1. ceria (CeO2) in Fm-3m: revPBE+D3 highest zone-center phonon frequency with LO-TO splitting 522 cm-1, long-wavelength LO phonon frequency ωLO 522 cm-1 [experiment: zone-centre LO phonon 585 cm⁻¹ (fluorite)]
2. rock-salt SrSe: PBE0 highest zone-center phonon frequency with LO-TO splitting 202 cm-1, long-wavelength LO phonon frequency ωLO 202 cm-1 [experiment: zone-centre LO phonon 201 cm⁻¹]
3. rock-salt KCl in Fm-3m: DFT-r2SCAN highest zone-center phonon frequency with LO-TO splitting 211 cm-1, long-wavelength LO phonon frequency ωLO 211 cm-1 [experiment: zone-centre LO phonon 210 cm⁻¹ (rock salt)]
4. diamond cubic Si in Fd-3m: BEEF-vdW (remark: the same as without the splitting, since it has no polar mode) highest zone-center phonon frequency with LO-TO splitting 510 cm-1 [experiment: zone-centre LO phonon 519 cm⁻¹ (diamond, 300 K)]
5. GdFeO3 in Pnma, no. 62: BLYP highest zone-center phonon frequency with LO-TO splitting 517 cm-1
6. sylvanite (AgAuTe4): vdW-DF-cx (remark: the same as without the splitting, since it is a metal in vdW-DF-cx) highest zone-center phonon frequency with LO-TO splitting 164 cm-1
7. Ag2MoO4 in Fd-3m, no. 227: B3LYP highest zone-center phonon frequency with LO-TO splitting 889 cm-1
8. Ti2AlC MAX phase: revTPSS (remark: the same as without the splitting, since it is a metal in revTPSS) highest zone-center phonon frequency with LO-TO splitting 662 cm-1
9. perovskite KCuF3 in I4/mcm: PBE+D3 highest zone-center phonon frequency with LO-TO splitting 477 cm-1
10. chalcopyrite AgGaS2 in I-42d: revPBE+D3 highest zone-center phonon frequency with LO-TO splitting 393 cm-1
11. B1 BaO: r2SCANh highest zone-center phonon frequency with LO-TO splitting 412 cm-1, long-wavelength LO phonon frequency ωLO 412 cm-1 [experiment: zone-centre LO phonon 425 cm⁻¹ (cubic)]
12. cubic KCoF3: r2SCAN+D3 (remark: with PBEsol+U's ε∞) highest zone-center phonon frequency with LO-TO splitting 528 cm-1
13. rock-salt KBr in Fm-3m, no. 225: revPBE highest zone-center phonon frequency with LO-TO splitting 141 cm-1, long-wavelength LO phonon frequency ωLO 141 cm-1 [experiment: zone-centre LO phonon 166 cm⁻¹]
14. Li2GeO3 in Cmc21, no. 36: PBE+D3 highest zone-center phonon frequency with LO-TO splitting 871 cm-1
15. T′-Nd2CuO4: optB88-vdW (remark: the same as without the splitting, since it is a metal in optB88-vdW) highest zone-center phonon frequency with LO-TO splitting 501 cm-1
16. hcp Zn in P63/mmc: BLYP (remark: it relaxed far from the starting structure; the same as without the splitting, since it has no polar mode) highest zone-center phonon frequency with LO-TO splitting 69.0 cm-1